DFT results

CaGeS2 [Pm] was studied in PBEsol (remark: doubtful), where its hole effective mass (harmonic mean over directions) equals 0.214 m0.

BAlN2 [R3m] was studied in mBJ, where its hole effective mass (harmonic mean over directions) equals 0.881 m0.

lithium yttrium telluride (LiYTe2) [P-3m1, trigonal] was studied in PBEsol, where its hole effective mass (harmonic mean over directions) equals 0.301 m0, its Voigt–Reuss–Hill shear modulus equals 24.86 GPa, its Young's modulus E in the Hill approximation equals 60.38 GPa, its stiffness matrix element C11 equals 74.37 GPa and its stiffness matrix element C12 equals 24.47 GPa.

Within r²SCAN, Sn4Si3Ge3 [Cm] (remark: doubtful: the gap is so narrow that the bands may be inverted) is found to have a hole effective mass (harmonic mean over directions) of 0.059 m0.

Within r²SCAN, Na2HfSO6 [R-3, rhombohedral] (remark: doubtful) is found to have a hole effective mass (harmonic mean over directions) of 2.172 m0.

InAl4As2Sb3 [Cm, monoclinic] was studied in optB88-vdW, where its hole effective mass (harmonic mean over directions) equals 0.170 m0.

sodium silver antimonide (Na3Ag3Sb2) [R-3m, rhombohedral] was studied in r²SCAN, where its hole effective mass (harmonic mean over directions) equals 0.290 m0.

barium calcium arsenide (BaCaAs2) [P-6m2, hexagonal] was studied in mBJ, where its hole effective mass (harmonic mean over directions) equals 0.826 m0.

GaAlBSbP2 [C2] was studied in r²SCAN, where its hole effective mass (harmonic mean over directions) equals 0.231 m0, its maximum zone-centre phonon frequency ω_max of the modelled cell equals 609.7 cm⁻¹ and its ΔH_mix relative to GaAlBP3 (Imm2) and GaAlBSb3 (Imm2) equals 84.62 meV atom⁻¹.

Within r²SCAN, Ca3GeN3 [R-3, rhombohedral] is found to have a hole effective mass (harmonic mean over directions) of 1.279 m0.

Within PBEsol, cesium silver cadmium selenide (CsAgCdSe2) [Cmme, orthorhombic] is found to have a hole effective mass (harmonic mean over directions) of 0.702 m0, a Voigt–Reuss–Hill shear modulus of 8.30 GPa, a Young's modulus E in the Hill approximation of 21.79 GPa, a maximum zone-centre phonon frequency ω_max of the modelled cell of 244.3 cm⁻¹, a ν_VRH of 0.313 and a longitudinal wave speed c_L in a polycrystal of 2.313 km s⁻¹.

Within r²SCAN, BaSrGe2O6 [Fm-3m] (remark: doubtful) is found to have a hole effective mass (harmonic mean over directions) of 0.967 m0.

Within TPSS, YScIn2N4 [I-4m2] (remark: doubtful) is found to have a hole effective mass (harmonic mean over directions) of 0.830 m0.

Within rev-vdW-DF2, CuNCO [Cmcm] is found to have a hole effective mass (harmonic mean over directions) of 1.117 m0, a Voigt–Reuss–Hill shear modulus of 12.37 GPa, a Young's modulus E in the Hill approximation of 31.14 GPa and a ν_VRH of 0.259.

Within r²SCAN, magnesium zinc oxide (MgZn4O5) [R3m, rhombohedral] is found to have a hole effective mass (harmonic mean over directions) of 0.715 m0.

Zn5S3SeTe [R3m, rhombohedral] was studied in r²SCAN, where its hole effective mass (harmonic mean over directions) equals 0.318 m0.

Within PBEsol, BeZnS2 [I-42d] is found to have a hole effective mass (harmonic mean over directions) of 0.589 m0, a Voigt–Reuss–Hill shear modulus of 47.93 GPa, a Young's modulus E in the Hill approximation of 121.7 GPa, a stiffness matrix element C11 of 133.0 GPa and a stiffness matrix element C12 of 67.66 GPa.

Be2CdZnO4 [P3m1] was studied in r²SCAN (remark: doubtful), where its hole effective mass (harmonic mean over directions) equals 1.094 m0.

cesium rubidium gallium oxide (CsRbGa2O4) [I-4, tetragonal] was studied in MGGAC, where its hole effective mass (harmonic mean over directions) equals 2.522 m0.

Cs2HgSiSe4 [I-42m, tetragonal] was studied in r²SCAN (remark: doubtful), where its hole effective mass (harmonic mean over directions) equals 0.873 m0.

lithium indium gallium sulfide (Li2InGaS4) [I-4, tetragonal] was studied in optB88-vdW, where its hole effective mass (harmonic mean over directions) equals 0.664 m0.

Within r²SCAN, AgBO2 [I-42d, tetragonal] (remark: doubtful) is found to have a hole effective mass (harmonic mean over directions) of 2.294 m0.

Within PBEsol, LiGaGeSeS3 [P1, triclinic] (remark: doubtful) is found to have a hole effective mass (harmonic mean over directions) of 0.677 m0.

AgAuBi2O4 [C2/m] was studied in HSE06, where its hole effective mass (harmonic mean over directions) equals 1.490 m0, its Voigt–Reuss–Hill shear modulus equals 20.48 GPa, its Young's modulus E in the Hill approximation equals 53.41 GPa, its maximum zone-centre phonon frequency ω_max of the modelled cell equals 658.6 cm⁻¹, its ΔH_mix relative to AuBiO2 (C2/m) and AgBiO2 (C2/m) equals -3.350 meV atom⁻¹ and its ν_VRH equals 0.304.